DFT results

near-interface Si dangling bond (three Si–C back bonds) in polar-face 4H-SiC/SiO2 after S addition, 0.8 Å deep in 4H-SiC, interface 1, Si-face (0001) 4H-SiC/SiO2 by HSE06 hybrid DFT (remark: one site in one model; the passivant also bonds to other atoms; its rebonding leaves an atom further out short of a bond; this method missed its lab check) → isotropic hyperfine constant a_iso for C-13 on the atom carrying the most spin, charge state 0 87.1 MHz
substitutional C on the Si site near the Al2O3/4H-SiC(0001) interface, within the 4H-SiC layer, 0.6 Å from its C-polar (000-1) face adjoining Al2O3 at interface 2, site bonded to 4 C by HSE06 hybrid DFT (remark: one site in one model; this method missed its lab check) → isotropic hyperfine constant a_iso for C-13 on the atom carrying the most spin, charge state -1 111.8 MHz